Calculated properties

At the PBEsol level, Gd₂CoAl₄Ge₂ in I4/mmm shows a formation energy of -0.70 eV per atom. At the r2SCAN level, a (11-20) slab of ordered Mg₂RhSn₀.₅Ge₀.₅ in P-6m2 (11.0 Å thick) shows a γ_surf of 1.13 J/m². According to r²SCAN+rVV10, NbCr₂Se₆ in C2/m has a unit cell dimension a of 13.39 Å, a b of 3.544 Å, a c-axis lattice parameter of 8.427 Å, a crystallographic density Dx of 5.818 g/cm^3, a mean nearest-neighbour distance of 2.510 Å and an interaxial angle β in the conventional cell of 106.8 deg. According to PBEsol, a neutral Mn antisite on the Pd site (MnPd) (next to 4 Mn and 8 Pd) in MnPd₆Al in P4/mmm (32 atoms/cell) has an electronic DOS in a window of about ±0.4 eV centered on the Fermi energy of 0.716 states/eV per atom, a spin polarization near EF of 16.94 %, a net spin magnetic moment per cell of 20.44 Bohr magnetons and a highest spin magnetic moment among all atomic sites of 3.836 Bohr magnetons. At the r2SCAN level, a Fe atom occupying a Cu lattice site (FeCu) (next to 7 Cu, 2 Ni and 3 Zn) in NiCu₇Zn₄ in P-1 (1 out of 14) shows a unit cell dimension a of 4.477 Å, a b of 5.114 Å, a c-axis lattice parameter of 6.790 Å, an average distance from the dopant site to its 12 nearest neighbors of 2.564 Å and a volume change per atom of 0.431 %. At the HSE12 level, a neutral Ni antisite on the Pd site (NiPd) (next to 4 Au, 4 In and 3 Pd) in PdNiAuIn₂ in P3m1 (30 atoms/cell) shows an electronic DOS in a window of about ±0.4 eV centered on the Fermi energy of 0.338 states/eV per atom. At the r²SCAN+rVV10 level, Mg substituting for Mn in MnPdCu4 in F-43m (1 in 4) shows an electronic DOS in a window of about ±0.4 eV centered on the Fermi energy of 0.377 states/eV per atom, a spin polarization near EF of -9.39 %, a net spin magnetic moment per cell of 13.73 Bohr magnetons and a highest spin magnetic moment among all atomic sites of 4.322 Bohr magnetons. At the r²SCAN+D3(BJ) level, a neutral Kr interstitial in AgHg2InS4 in I-42m (32-atom cell, from the pure elements) (remark: doubtful: it includes the strain energy of another functional's geometry) shows an E_f of 2.57 eV.